hexagonal Zr3InN2 (P63/mmc, #194), S_N, 1 in every 12 substituted by LDA → DOS near E_F (about ±0.4 eV) 0.454 states/eV per atom
orthorhombic HfWSi (Pnma, #62), Ni_Si, 1 in every 8 substituted by PBEsol → DOS near E_F (about ±0.4 eV) 0.395 states/eV per atom
tetragonal Mg4Rh3Cu(100) surface (I4/mmm, #139), 4.4-Å-thick slab by r²SCAN → mean NN distance 2.612 Å, distance between the top and bottom atomic planes of the slab 2.766 Å, shortest nearest-neighbor distance 2.582 Å
rhombohedral NaSr2TlCl6 (R3, #146), Ba_Sr (site 2 of 2), 1 in every 8 substituted by r²SCAN → unit-cell edge length a 7.516 Å, unit-cell edge length c 19.65 Å, ⟨d_NN⟩ (dopant site, 6-fold coordination) 3.042 Å, volume change per atom 1.297 %
BeZn4S3Te2 (R3m), Ag substituting for Zn (site 3 of 4), 25% Ag by HSE06 (remark: doubtful) → calculated largest energy gap near the Fermi level 0.844 eV
Ba2SrSeO6 (Fm-3m), P substituting for O, 1 in 24 by LMBJ → calculated largest energy gap near the Fermi level 2.361 eV, calculated electronic gap between occupied and empty levels 0.000 eV
tetragonal K2NaCdF6 (I4/m, #87) by HSE06 (remark: doubtful: the average over energy may be far from the value at the Fermi level itself, and can even change the other way) → DOS near E_F (about ±0.4 eV) 0.503 states/eV per atom
hexagonal Ni6AuIn4Bi (P-6m2, #187), Pb_In (site 2 of 3), 1 in every 12 substituted by HSE06 → DOS near E_F (about ±0.4 eV) 0.360 states/eV per atom
monoclinic TiIrAu(100) surface (C2/m, #12), 17.4-Å-thick slab by HSE06 (remark: doubtful: it includes the strain energy of another functional's geometry) → specific surface energy 2.0 J/m^2
rhombohedral Pb3CdS2Se2(11-20) surface (R-3m, #166), 4.2-Å-thick slab by SCAN+rVV10 (remark: doubtful: it includes the strain energy of another functional's geometry) → specific surface energy 0.3 J/m^2
Zr2PdNi2, (100) film, about 10 Å thick (on the ordered crystal's own axes), with Fe for the outermost Ni by r²SCAN → DOS near E_F (about ±0.2 eV) 0.732 states/eV per atom, spin polarization near the Fermi level -15.09 %, largest atomic spin magnetic moment 3.111 μ_B
tetragonal ScTi2Ru3 (P4/mmm, #123) by r²SCAN → unit-cell edge length a 3.096 Å, unit-cell edge length c 9.400 Å
tetragonal CaAu2In2(100) surface (I4/mmm, #139), 6.5-Å-thick slab by r²SCAN → mean NN distance 2.832 Å, distance between the top and bottom atomic planes of the slab 4.796 Å, shortest nearest-neighbor distance 2.701 Å
orthorhombic K4Ag2SbBi (Amm2, #38) by PBEsol → E_f -0.3 eV/atom
Ga2AsBi (I-42d), (110) surface, 19.1 Å film by HSE12s+SOC → VBM depth below vacuum 4.4 eV
BiSb3S3Te3, Sn_Bi in a sheet, 1 in every 4 substituted by LDA → vacuum work function 5.2 eV
triclinic Ti2Sn3SSe9 (P1, #1), Br_Se (site 6 of 9), 1 in every 18 substituted by r2SCAN+D3(BJ) → DOS near E_F (about ±0.4 eV) 0.220 states/eV per atom
tetragonal Cs2ReFBr5 (I4mm, #107), neutral Vac_Br (site 1 of 2), vs. pure elements, 36 atoms/cell by r2SCAN+D3(BJ)-ATM (remark: not the ground state) → energy of formation 3.0 eV
IrRhCuSi (F-43m), neutral Si vacancy, 32-atom cell, from the pure elements by SCAN+rVV10 (remark: doubtful: it includes the strain energy of another functional's geometry) → energy of formation 4.3 eV
monoclinic ScBiSb2Se6 (Cm, #8) by rVV10 → electron band mass 0.33 m_0
LaCrS3 (Pnma), (001) surface, 13.0 Å film by HISS → net magnetic moment μ 0.6 μ_B/atom
rhombohedral Li4SrBi2(11-20) surface (R-3m, #166), 9.5-Å-thick slab by HSE06 → specific surface energy 0.6 J/m^2
monoclinic Mg2GeSiO6 (P21/c, #14) by rigid-ion Morse (force field) → polycrystalline shear modulus in the Voigt-Reuss-Hill approximation 120.7 GPa, isotropic Young's modulus in the Voigt–Reuss–Hill (VRH) scheme 308.2 GPa, VRH Poisson's ratio 0.276, v_L (polycrystal) 9.311 km/s, transverse sound velocity v_t of the polycrystalline aggregate 5.176 km/s, θ_D from elastic constants 823.8 K
monoclinic K2YBiS4 (P2/m, #10), neutral Vac_K (site 1 of 2), vs. pure elements, 32 atoms/cell by r²SCAN → energy of formation 3.5 eV
orthorhombic Sc3CoCu2 (Cmmm, #65), neutral Vac_Sc (8-fold site), 24-atom host supercell by r²SCAN → average outward displacement of the defect's nearest neighbors 0.441 Å, maximum change in position of a host atom 0.535 Å
tetragonal Sc5MnCu4(110) surface (P4/mmm, #123), 4.5-Å-thick slab by HISS (remark: doubtful) → net magnetic moment μ 0.3 μ_B/atom
tetragonal MgY2Ga2(100) surface (P4/mbm, #127), 11.0-Å-thick slab by HSE06 → calculated band gap 0.0 eV
P (Amm2), neutral P vacancy (site 3 of 4), 24-atom cell, from the pure elements by SevenNet-l3i5+D3(BJ) (machine-learned potential) (remark: doubtful: it relaxed to a cell whose proportions differ from the given one's by over 8%) → energy of formation 1.2 eV
hexagonal LaIr3Ni2 (P6/mmm, #191) by optB88-vdW → DOS near E_F (about ±0.4 eV) 0.940 states/eV per atom
tetragonal Y2CuGa(110) surface (P4/mmm, #123), 9.7-Å-thick slab by HSE06 → calculated band gap 0.0 eV
Ru2Co3 (C2/m), (100) surface, 3.6 Å film by r2SCAN+rVV10 → DOS near E_F (about ±0.2 eV) 1.003 states/eV per atom, spin polarization near the Fermi level -41.43 %, largest atomic spin magnetic moment 2.114 μ_B
monoclinic IrCo2 (C2/m, #12) by LDA → DOS near E_F (about ±0.2 eV) 1.458 states/eV per atom, spin polarization near the Fermi level 6.44 %, largest atomic spin magnetic moment 1.516 μ_B